Calculated properties

* amorphous SiO2 with 4.1 OH per nm², band of the O-H stretch of OH bonded to Si (one mode per cell) at the reacting site after the step O-H* + (O)2Hf(C5H5)(NMe2)* → (O)3Hf(C5H5)* + HNMe2 (earlier: HfCp(NMe2)3 binds at O-H and loses NMe2 as HNMe2, then the grafted group loses NMe2 as HNMe2 to another O-H), 1.5 nm² cell: GGA-PBEsol (remark: such values missed their lab check in r2SCAN+rVV10; one small patch, and a learned potential made the glass; the product may have lower forms) ν̃_harm 3718 cm^-1